DFT results

Sr3Nb6Si4O26 (P31m, No. 157) by DD-r²SCANH with spin-orbit coupling → theoretical energy band gap 5.39 eV